First-principles data

L10 TiAl by r²SCAN -> phonon-induced electrical resistivity parallel to the basal plane at room temperature 14.51 uOhm cm, phonon contribution to the c-axis resistivity at room temperature 26.38 uOhm cm, λep 0.383, 300 K electron mean free path 6.117 nm [measured: TiAl (phase not stated): resistivity 48.5 μΩ cm (fused sample)]